Simulation summary

LAK predicts that Li2IrI6 (P-31m) (remark: doubtful: the cells may be in different spin or electronic states, so their differences needn't come from the stated change) has an electronic DOS in a window of about ±0.4 eV centered on the Fermi energy of 0.719 states/eV per atom.

hybrid DFT (HSE06) predicts that a neutral vacant Cu site (Vac_Cu) (8-fold site) in TaCu₃ (No. 123) (32-atom cell) has an electronic DOS in a window of about ±0.4 eV centered on the Fermi energy of 0.491 states/eV per atom.

DFT (LDA) gives a neutral vacant Ir site (Vac_Ir) in Sr₂CaIr (No. 62) (32-atom cell) an electronic DOS in a window of about ±0.4 eV centered on the Fermi energy of 0.588 states/eV per atom.

DFT-PBEsol gives FeCu₄Se₃S (No. 8) an electronic DOS in a window of about ±0.4 eV centered on the Fermi energy of 0.428 states/eV per atom, an electron spin polarization in an energy window around E_F of 27.41 %, a maximum local spin moment of 2.950 μ_B and a mixing enthalpy with respect to I4̄2m FeCu₄S₄ and I4̄2m FeCu₄Se₄ of 0.410 meV atom⁻¹.

HISS predicts that TiRuGe (No. 62) has an electronic DOS in a window of about ±0.4 eV centered on the Fermi energy of 0.103 states/eV per atom.

HISS predicts that Mg₂LaAg (No. 216) has an electronic DOS in a window of about ±0.4 eV centered on the Fermi energy of 0.513 states/eV per atom.

DFT (r2SCAN) predicts that Gd incorporated on the Y sublattice (Gd_Y) (15-fold site) in Mn5Si3-type Y₅Si₃ (1 in 20) has an electronic DOS in a window of about ±0.4 eV centered on the Fermi energy of 0.555 states/eV per atom, an electron spin polarization in an energy window around E_F of 2.70 %, a total magnetic moment per cell of 7.953 μ_B and a maximum local spin moment of 7.299 μ_B.

OFR2 gives Hf₄NbC₅ (No. 12) an electronic DOS in a window of about ±0.4 eV centered on the Fermi energy of 0.210 states/eV per atom.

optB88-vdW gives P incorporated on the N sublattice (P_N) in HfMoN (No. 156) (1 in 9) an electronic DOS in a window of about ±0.4 eV centered on the Fermi energy of 0.437 states/eV per atom.

DFT-PBEsol gives vanadium incorporated on the Hf sublattice (9-fold site) in Hf₂MoPtSi₂ (No. 31) (1 in 8) an electronic DOS in a window of about ±0.4 eV centered on the Fermi energy of 0.555 states/eV per atom.

DFT-PBEsol predicts that Ag incorporated on the Au sublattice (Ag_Au) in Au₂Sn₃ (No. 167) (1 in 12) has an electronic DOS in a window of about ±0.4 eV centered on the Fermi energy of 0.442 states/eV per atom.

AM05 gives Ti₃AlO (No. 63) an electronic DOS in a window of about ±0.4 eV centered on the Fermi energy of 0.638 states/eV per atom.